| compound | space group | functional | bulk modulus B [GPa] |
|---|---|---|---|
| Ti5NbC3 | C2/m, No. 12 | r²SCAN | 202 |
| Cu3CdTi4O12 | Im-3 | r²SCAN | 232 |
| Cu2GeSe2S | Cmc21, No. 36 | r²SCAN | 71 |
| CuPtS2 | Pmna | r²SCAN | 106 |
| Ca3PtGa3Ge2 | P-62m, No. 189 | r²SCAN | 72 |
| Cu6TiVSe8 | P-4m2, No. 115 | r²SCAN | 36 |
| HfV2H4 | I41/a, No. 88 | r²SCAN | 181 |
| Ba2Rh2Cu | Immm, No. 71 | r²SCAN | 52 |
| La3GaSi | P21/m, No. 11 | r²SCAN | 36 |
| Sr2Pt2Al | Fdd2, No. 43 | r²SCAN | 68 |
| CuZnTi(PO4)3 | R3c | r²SCAN | 145 |
| Na2Zn(OH)4 | P21/c, No. 14 | r²SCAN | 35 |
| V2Ni3Si | R-3m, No. 166 | r²SCAN | 198 |
| MgZrIrIn | F-43m, No. 216 | r²SCAN | 140 |
| Hf2Ni3Si4 | Cmce, No. 64 | r²SCAN | 192 |
| AuSn3Se2 | I4/mmm, No. 139 | r²SCAN+rVV10 | 64 |